Computed values

C₂₄H₃₄N₂O₁₀ (P1̄, No. 2)
functional: r2SCAN+rVV10
occupation n_2p per N atom: 3.5
centroid of the occupied N 2p PDOS (E_VBM = 0): -6.94 eV

Rb5Au2OCl (Immm)
functional: r2SCAN+rVV10
occupation n_4p per Rb atom: 6.0
centroid of the occupied Rb 4p PDOS (E_VBM = 0): -11.90 eV
occupation n_5d per Au atom: 9.9
centroid of the occupied Au 5d PDOS (E_VBM = 0): -3.36 eV
occupation n_2p per O atom: 5.4
centroid of the occupied O 2p PDOS (E_VBM = 0): -0.78 eV